Calculated properties

r2SCAN+rVV10 gives the reaction Al-O + HF → Al-F + H-O of one molecule with one Al-O bond in vitreous Al2O3 (for one 1.88 Å Al–O bond chosen for its low-energy transition state, attacked Al coordinated by 5 O, leaving O by 3 Al, Al–O–Al angles 94° and 131° to that bond) (remark: this method missed its lab check on reaction energies; a learned potential made the glass; other bonds change too; the search is unsure in glasses with a metal) a ΔrE relative to the infinitely separated molecule and glass, negative if exoergic of -1.02 eV.
rev-vdW-DF2//r2SCAN+rVV10 gives the reaction MoCl5 → MoCl4* + Cl* at a full inhibitor layer of (dimethylamino)trimethylsilane (bound by SiMe3(NMe2) → SiC5H14N* + ½ H2; 1.9 per nm²), less one molecule per cell, on bare Ru(0001) (1.57 nm² cell) (remark: not checked against measurements; its electronic state is in doubt; other bonds change too) an E(adsorbed products) − E(separated reactants) of -5.57 eV.
r2SCAN+rVV10//rev-vdW-DF2 gives H2* + F* → HF* + H* on the Si-terminated PtSi(011) surface (b < a < c) (remark: not checked against measurements) a ΔEr (each adsorbed species calculated separately) of 1.01 eV.
optB88-vdW//r2SCAN+rVV10 predicts that the reaction O-[C6H15Si]* + HfCp(NMe2)3 → O-Hf(C5H5)(NMe2)2* + [C6H15Si]NMe2 (HfCp(NMe2)3 = (cyclopentadienyl)tris(dimethylamido)hafnium) at a full inhibitor layer of butyl(dimethylamino)dimethylsilane (bound by SiMe2(nBu)(NMe2) + H* → SiC6H15* + C2H7N; 2.1 per nm²) on amorphous SiO2 with 4.1 OH per nm² (1.45 nm² cell) (remark: not checked against measurements; a spectator ligand has slipped on or left its metal; one patch of a glass that a learned potential made; the slab has a lower form) has an E(adsorbed products) − E(separated reactants) of 1.42 eV.
RPBE//rev-vdW-DF2 gives the reaction Ir(CH2CHCH2)(CO)2* → Ir(CO)2* + CH2CHCH2* on Ir(111) (remark: this method puts whole depositions too far uphill) a ΔEr (each adsorbed species calculated separately) of -0.01 eV.
optB88-vdW//r2SCAN+rVV10 gives the reaction EtSH → C2H5S* + H* (by C-H scission; EtSH = ethanethiol) on clean Mo(110) (simulation cell cross-section 1.12 nm²) (remark: not checked against measurements) an E(adsorbed products) − E(separated reactants) of -1.85 eV.
optB88-vdW//rev-vdW-DF2 predicts that the reaction Mo(N(CH3)2)* → Mo(CH3NCH2)* + H* on Si-terminated hexagonal MoSi2(10-11) (remark: this method puts whole depositions too far uphill) has a ΔEr (each adsorbed species calculated separately) of 0.22 eV.
optB88-vdW//rev-vdW-DF2 gives the reaction C2* → 2 C* on Al-terminated γ-TiAl(110) (remark: not checked against measurements) a ΔEr (each adsorbed species calculated separately) of -0.38 eV.
r2SCAN+rVV10//rev-vdW-DF2 predicts that the reaction Ti(Cp)* + H* → Ti* + CpH* on N/Ti-terminated TiN(100) (remark: this method puts whole depositions too far uphill) has a ΔEr (each adsorbed species calculated separately) of 2.55 eV.
RPBE//rev-vdW-DF2 predicts that the reaction Cu(hfac)* + O* → Cu* + CF3C(O)2CHC(CF3)O* on Cu(111) (hfac: hexafluoroacetylacetonate) (remark: this method puts whole depositions too far uphill) has a ΔEr (each adsorbed species calculated separately) of 1.41 eV.
RPBE//rev-vdW-DF2 gives the reaction SiF2I* → SiF2* + I* on Ni-terminated δ-Ni2Si(100) (axes b < a < c) (remark: not checked against measurements; a bond is so stretched that an adsorbate may be little more than its pieces) a ΔEr (each adsorbed species calculated separately) of -0.15 eV.
RPBE//rev-vdW-DF2 gives the reaction Co(acac)3* → Co(CH3C(O)CHC(CH2)O)(acac)2* + H* on Al/Co-terminated CoAl(110) (acac: acetylacetonate) (remark: this method puts whole depositions too far uphill; close to its periodic image, so may depend on the cell's size) a ΔEr (each adsorbed species calculated separately) of 0.01 eV.
r2SCAN+rVV10//rev-vdW-DF2 predicts that the formation of HF* and Al* from AlF* and H* on the Al-terminated Al3Ti (110) facet (remark: this method puts whole depositions too far uphill) has a ΔEr (each adsorbed species calculated separately) of 1.86 eV.
rev-vdW-DF2//r2SCAN+rVV10 predicts that the reaction O-H* + MoO2Cl2 → O-MoO2Cl* + HCl at a full inhibitor layer of acetylacetone (enol) (bound by Hacac + OH* → C5H7O2* + H2O; 3.3 per nm²) on a-HfO2 (6.7 OH/nm²) (simulation cell cross-section 1.19 nm²) (remark: not checked against measurements; one patch of a glass that a learned potential made) has an E(adsorbed products) − E(separated reactants) of -0.03 eV and an overall reaction energy, separated reactants to separated products of 0.32 eV.
rev-vdW-DF2//r2SCAN+rVV10 gives the reaction CH3* + H* → CH4(g) (recombinative desorption) at two top atoms that surface each other across a trough (Si-CH3 and Ge-H) on otherwise H-covered Si(110) (1.25 nm² cell) (remark: not checked against measurements) a reaction energy ΔE with the products at infinite separation of 1.66 eV, a reaction energy (to the adsorbed products, before desorption) of 1.56 eV and an E_des of the gas-phase product of 0.11 eV.
optB88-vdW//rev-vdW-DF2 predicts that the decomposition of surface-bound CH3N(CH2)CH3 to surface-bound N(CH3)2 and CH2 on aluminum-terminated Al3Ta(110) (remark: not checked against measurements) has a ΔEr (each adsorbed species calculated separately) of -0.42 eV.
optB88-vdW//r2SCAN+rVV10 gives the reaction HfCp(NMe2)3 → C11H22HfN3* + H* (by C-H scission; HfCp(NMe2)3 = (cyclopentadienyl)tris(dimethylamido)hafnium) at a full inhibitor layer of iodoethane (bound by EtI → C2H4* + I* + ½ H2; 2.7 per nm²) on bare W(110) (1.48 nm² cell) (remark: not checked against measurements; a product has no bond to the surface, and might desorb; the inhibitors move aside, over an unknown barrier) an E(adsorbed products) − E(separated reactants) of -0.45 eV.
optB88-vdW//rev-vdW-DF2 predicts that the dissociation of adsorbed SiH2F into adsorbed SiHF and H on Si/Ti-terminated C54 TiSi2(131) (a < b < c setting) (remark: not checked against measurements) has a ΔEr (each adsorbed species calculated separately) of 0.12 eV.
RPBE//rev-vdW-DF2 predicts that the reaction Si2H6* → SiH3SiH2* + H* on Ni/Si-terminated NiSi(111) precovered with 1.9 acac per nm² (1.54 nm² cell, acac: acetylacetonate) (remark: not checked against measurements) has a ΔEr (each adsorbed species calculated separately) of -0.86 eV.
optB88-vdW//rev-vdW-DF2 gives the reaction NH2* → NH* + H* on Rh(111) (remark: not checked against measurements) a ΔEr (each adsorbed species calculated separately) of -0.22 eV.
HSE06-D3(BJ)//r2SCAN+rVV10 predicts that the reaction C(CH3)3* → H* + CH2C(CH3)2(g) (β-hydride elimination; the group's β H atom goes to the Si atom that bore the alkyl) at the two atoms of one dimer (Si-C(CH3)3 and Si-H) on otherwise H-covered Si(001) with a (2×1) reconstruction (periodic surface cell, 2.36 nm²) (remark: not checked against measurements) has a reaction energy with products at infinite separation of 1.49 eV.
RPBE//rev-vdW-DF2 predicts that the decomposition of surface-bound CH3NCCH to surface-bound CH3N and CHC on aluminum-terminated RuAl(100) (remark: not checked against measurements) has a ΔEr (each adsorbed species calculated separately) of 0.67 eV.
HSE06-D3(BJ)//r2SCAN+rVV10 gives the reaction [C5H7O2]* + Mo(MeCp)(CO)2(NO) → [C5H7O2]Mo(MeCp)(CO)(NO)* + CO (Mo(MeCp)(CO)2(NO) = dicarbonyl(methylcyclopentadienyl)(nitrosyl)molybdenum) at a full inhibitor layer of acetylacetone (enol) (bound by Hacac + NH2* → C5H7O2* + NH3; 3.4 per nm²) on a-Si3N4 with 4.3 NH2/nm² and 4.3 NH/nm² (simulation cell cross-section 1.16 nm²) (remark: not checked against measurements; its edge-sharing tetrahedra may be unusually reactive; one patch of a glass that a learned potential made; the slab has a lower form) an E(adsorbed products) − E(separated reactants) of 0.48 eV and an overall reaction energy, separated reactants to separated products of 0.61 eV.
RPBE//rev-vdW-DF2 predicts that the surface reaction CH(a) → C(a) + H(a) on the Ni(111) facet (remark: not checked against measurements) has a ΔEr (each adsorbed species calculated separately) of 0.58 eV.
rev-vdW-DF2 on r2SCAN+rVV10 geometries predicts that the reaction Si-CH3 + HF → Si-F + CH4 of one molecule with one Si-CH3 bond in organosilicate glass (SiCOH) with CH3/Si = 1/3 (Si30C10O55H30 model) (for one representative 1.83 Å Si–C bond, attacked Si coordinated by 3 O and 1 C, leaving C by 3 H and 1 Si, at 110°, 110° and 112° to the breaking bond) (remark: the same calculation in r2SCAN+rVV10 missed its lab check on reaction energies; the glass is a bond-switching model) has a net reaction energy (zero at infinitely separated molecule and glass, byproduct evolved as free gas, exothermic negative) of -1.36 eV.
r2SCAN+rVV10//rev-vdW-DF2 gives the reaction Co(CH2CHCH2)(CO)2* → Co(CO)2* + CH2CHCH2* on Co/Si-terminated CoSi(100) (remark: this method puts whole depositions too far uphill; the slab's lower magnetic state isn't used) a ΔEr (each adsorbed species calculated separately) of -0.34 eV.
HSE06-D3(BJ)//r2SCAN+rVV10 predicts that the reaction 2 As (top layer) → As2(g) + a dimer vacancy (desorption of a group V dimer) at the two atoms of one dimer (bare As and bare As) on clean AlAs(001)-c(4×4)β (the dimer is the middle one of its block, 1.28 nm² cell) (remark: not checked against measurements; for the first to leave a perfect terrace) has a reaction energy with products at infinite separation of 5.05 eV.
optB88-vdW//rev-vdW-DF2 gives the reaction Ta(CH3O)N* → TaN* + CH3O* on N-terminated ε-TaN(10-11) (remark: this method puts whole depositions too far uphill) a ΔEr (each adsorbed species calculated separately) of 0.01 eV.
ωB97M-V//r2SCAN+rVV10 predicts that the reaction N-H* + N-AlMeCl* → (N)2AlCl* + CH4 (later ligand exchange; following N-H* + AlMe2Cl → N-AlMeCl* + CH4; the grafted Al is bonded to one N and one NH2 of the surface) on AlN(10-10), outermost Al atoms each bonded to one NH2, outermost N atoms each bonded to one H (periodic surface cell, 0.93 nm²) (remark: not checked against measurements) has a ΔE_rxn (separated products, best site found) of 0.60 eV.
rev-vdW-DF2 gives the surface step WO(OH)Cl2* + H* ⟶ WOCl2* + H2O* on tetragonal WSi2(112) terminated by Si (remark: this method puts whole depositions too far uphill; the surface itself rearranges) a ΔEr (each adsorbed species calculated separately) of 0.90 eV.
r2SCAN+rVV10//rev-vdW-DF2 gives CH3Br(ads) → CH3(ads) + Br(ads) on Si-terminated TaSi2(10-12) (remark: not checked against measurements) a ΔEr (each adsorbed species calculated separately) of -2.03 eV.
r2SCAN+rVV10 predicts that the reaction Si-CH3 + H2S → Si-SH + CH4 of one molecule with one Si-CH3 bond in organosilicate glass (SiCOH) with CH3/Si = 2/3 (Si27C18O45H54 model) (scission of one 1.84 Å bond chosen for its low-lying transition state, with 3 O and 1 C around the attacked silicon and 3 H and 1 Si around the leaving carbon, whose other bonds lie 109°, 112° and 112° from it) (remark: this method missed its lab check on reaction energies; the glass is a bond-switching model) has a net reaction energy (zero at infinitely separated molecule and glass, byproduct evolved as free gas, exothermic negative) of -0.73 eV.